Calculated properties

With PBE0-D3(BJ)//ωB97X-D3(BJ), we obtain for FeF2(CO)4 → FeF(CO)4 + F (gas phase) (remark: not checked against measurements; the double hybrid and the other functionals disagree; a ground state's spin is unsure) a bond dissociation energy (BDE) at 0 K of 3.09 eV. Calculations on the gas-phase dissociation PGMEA → CH3OCH2C(CH3)OC(O)CH3 + H (parent molecule: 1-methoxy-2-propyl acetate) with B2GP-PLYP-D3(BJ)//ωB97X-D3(BJ) (remark: not checked against measurements) yield a bond dissociation energy (BDE) at 0 K of 4.11 eV. Calculations on the gas-phase dissociation Y(SH)3 → Y(SH)2 + SH with r2SCAN-D4//ωB97X-D3(BJ) (remark: not checked against measurements) yield a bond dissociation energy (BDE) at 0 K of 4.10 eV. Calculations on NbH2 → NbH + H (gas phase) with PBE0-D3(BJ)//ωB97X-D3(BJ) (remark: not checked against measurements) yield a bond dissociation energy (BDE) at 0 K of 2.57 eV. With ωB97M-V//ωB97X-D3(BJ), we obtain for the gas-phase dissociation NMe2Pr → (CH3)2NCH2CH2 + CH3 (parent molecule: N,N-dimethylpropylamine) (remark: not checked against measurements) a bond dissociation energy (BDE) at 0 K of 3.79 eV. With CCSD(T)//ωB97X-D3(BJ), we obtain for Ru(CO)(PF3) → Ru(CO) + PF3 (gas phase) (remark: not checked against measurements; some of this molecule's thresholds have a large triples correction; a ground state's spin is unsure) a bond dissociation energy (BDE) at 0 K of 1.89 eV. With PBE0-D3(BJ)//ωB97X-D3(BJ), we obtain for the gas-phase dissociation SiH3OO → SiH3O + O (parent molecule: silylperoxyl radical) (remark: not checked against measurements) a bond dissociation energy (BDE) at 0 K of 2.66 eV. With ωB97M-V//ωB97X-D3(BJ), we obtain for the gas-phase dissociation Rh(allyl)2 → Rh(allyl) + allyl (remark: not checked against measurements) a bond dissociation energy (BDE) at 0 K of 2.50 eV. With PBE0-D3(BJ)//ωB97X-D3(BJ), we obtain for the gas-phase dissociation ZnEt(OSiH3) → ZnEt + SiH3O (remark: not checked against measurements) a bond dissociation energy (BDE) at 0 K of 4.42 eV. Calculations on the gas-phase dissociation Nb(vinyl)F4 → Nb(vinyl)F3 + F with PBE0-D3(BJ)//ωB97X-D3(BJ) (remark: not checked against measurements) yield a bond dissociation energy (BDE) at 0 K of 5.17 eV. Calculations on the gas-phase dissociation HfCl(NMe2) → HfCl + NMe2 with ωB97M-V//ωB97X-D3(BJ) (remark: not checked against measurements; the spin-orbit correction may lower a closed shell slightly too much) yield a bond dissociation energy (BDE) at 0 K of 4.03 eV. Calculations on the gas-phase dissociation SBr2 → SBr + Br with PBE0-D3(BJ)//ωB97X-D3(BJ) (remark: not checked against measurements) yield a bond dissociation energy (BDE) at 0 K of 2.10 eV. Calculations on the gas-phase dissociation Si(vinyl)F → SiF + C2H3 with PBE0-D3(BJ)//ωB97X-D3(BJ) (remark: not checked against measurements) yield a bond dissociation energy (BDE) at 0 K of 3.57 eV. With ωB97M-V//ωB97X-D3(BJ), we obtain for the gas-phase dissociation Ga(OiPr) → Ga + OiPr (remark: not checked against measurements) a bond dissociation energy (BDE) at 0 K of 4.10 eV. Calculations on the gas-phase dissociation ZnMe2(NMe3) → ZnMe2 + NMe3 with B2GP-PLYP-D3(BJ)//ωB97X-D3(BJ) (remark: not checked against measurements) yield a bond dissociation energy (BDE) at 0 K of 0.42 eV. With CCSD(T)//ωB97X-D3(BJ), we obtain for HOCO → CO2 + H (gas phase) (parent molecule: hydroxyformyl radical) (remark: not checked against measurements) a bond dissociation energy (BDE) at 0 K of -0.05 eV.